Formula & Space group & Functional & Remark & Net magnetic moment [μB/atom] \\
\hline
Li$_3$YBi$_2$S$_6$ & P-3m1 & r2SCAN+D4 & - & 0.00 \\
RbFeSeS & Immm & r2SCAN+rVV10 & - & 0.00 \\
tetragonal perovskite barium titanium oxide & - & r2SCAN+rVV10 & - & 0.00 \\
W$_3$NiP$_4$ & R3m & r²SCAN & - & 0.00 \\
CaScIr$_5$P$_2$ & P4/mmm & GGA-PBEsol & - & 0.00 \\
Lu$_2$YCu & P4/mmm & GGA-PBEsol & - & 0.00 \\
thortveitite-type indium germanate & C2/m & r²SCAN & - & 0.00 \\
RbK2Cu3P2 & R-3m & r²SCAN & - & 0.00 \\
Th$_2$Si(P$_2$O$_7$)$_3$ & P-1 & r²SCAN & - & 0.00 \\
V$_2$Mn$_3$Si$_2$ & Immm & r²SCAN & the magnetic order is undecided & 0.52 \\
BaPdBi$_2$ & Cmcm & r²SCAN & - & 0.00 \\
HfGe & Fm-3m & r²SCAN & - & 0.00 \\
Pb3O4 & Pbam & r²SCAN & - & 0.00 \\
LiNi3O4 & I4/mmm & r²SCAN & - & 0.00 \\
tetragonal MnCuAs & P4/nmm & GGA-PBE & - & 0.00 \\
KSbO$_2$ & C2/c & HSE & - & 0.00 \\
Pb$_3$MgI$_8$ & R-3m & optB86b-vdW & - & 0.00 \\
BaB$_2$C$_6$ & P6/mmm & r²SCAN & - & 0.00 \\
Cu$_5$Zn$_4$Ga & P4/mmm & r²SCAN & - & 0.00 \\
Ac2O2(CN2) & P-3m1 & r2SCAN+rVV10 & - & 0.00 \\
TlCuTe & Pnma & r2SCAN+rVV10 & - & 0.00 \\
Zr2NbMoCl2 & P4mm & vdW-DF3-opt2 & - & 0.00 \\
CsCdSb(SO$_4$)$_3$ & P6$_3$ & GGA-PBEsol & - & 0.00 \\
BaIr$_2$As$_2$ & I4/mmm & r2SCAN+rVV10 & - & 0.00 \\
Lu$_3$Ru$_2$Ge$_3$ & Cmcm & r²SCAN & - & 0.00 \\
KLi$_3$O$_2$ & I4/mmm & GGA-PBE & - & 0.00 \\
Ba$_7$PbCl$_{16}$ & Pm & r2SCAN+rVV10 & - & 0.00 \\
HfSnB & P-6m2 & r²SCAN & - & 0.00 \\
half-Heusler yttrium platinum antimonide & - & HSE & - & 0.00 \\
Pb(HCO$_2$)$_2$ (lead(II) formate) & Fmm2 & r²SCAN & - & 0.00 \\
CaInF$_3$ & R-3c & r²SCAN & - & 0.00 \\
NaAgH$_2$S$_2$ & P3m1 & r²SCAN & - & 0.00 \\